{"compound": "lutetium pyrosilicate", "space_group": "C2/m", "method": "r2SCAN shifted to the HSE06 gap", "refractive index at long wavelengths": 1.73, "electronic permittivity": 3.00, "refractive index at 589 nm": 1.75, "birefringence at long wavelengths": 0.047, "birefringence at 589 nm": 0.050, "Abbe number": 68, "experiment": "Lu2Si2O7 (C2/m): refractive index = 1.74 (Ce-doped)"}
{"compound": "VCr3GaTe8", "space_group": "R3m", "method": "r2SCAN+rVV10", "resistivity times mean free path along worst axis [×10⁻¹⁶ Ω m²]": 467, "spin polarisation of current [%]": 32}
{"compound": "C13H16O2", "space_group": "P-1", "method": "DFT-HSE06", "calculated band gap [eV]": 3.7}
{"compound": "AuLaCaSe3", "space_group": "P21/m", "method": "r2SCAN+rVV10", "electrons per atom (filled shells, La 5d)": 1.9, "electrons per atom (filled shells, La 4f)": 0.2, "band centre from the valence band top (filled shells, La 4f) [eV]": -1.91, "electrons per atom (filled shells, Au 5d)": 9.6, "band centre from the valence band top (filled shells, Au 5d) [eV]": -4.14, "electrons per atom (filled shells, Se 4p)": 4.8}
{"compound": "EuKPSe4", "space_group": "P21/m", "method": "r2SCAN+rVV10", "nearest neighbours (P–Se) [Å]": 2.20, "nearest neighbours (Eu–Se) [Å]": 3.06, "nearest neighbours (K–Se) [Å]": 3.36}
{"compound": "VZn2N3", "space_group": "Cmc21", "method": "r2SCAN shifted to the HSE06 gap", "calculated onset above band gap [eV]": 0.21, "onset of direct absorption at 10 per μm [eV]": 3.33, "direct absorption at 589 nm [per μm]": 0.00, "efficiency of an ideal solar cell 0.5 μm thick by direct absorption [%]": 10.0}
{"compound": "CeLiCs2Br6", "space_group": "Fm-3m", "method": "r2SCAN+U", "net magnetic moment [μB per atom]": 0.1}
{"compound": "SnAu2Tm2", "space_group": "P42/mnm", "method": "DFT-r2SCAN", "resistivity times mean free path along worst axis [×10⁻¹⁶ Ω m²]": 40.9}